First-principles data

Compound  Case  Method  Remark  Average a-axis polar displacement of tantalum atoms [angstrom]  Site-averaged Ta polar displacement δb [angstrom]  Polar displacement parallel to c averaged over tantalum sites [angstrom]
perovskite KTaO3  (001) film at -2% biaxial strain, space group P4mm, pseudocubic axes a ≤ b  DFT (LDA)  not checked against measurements  0.000  0.000  0.116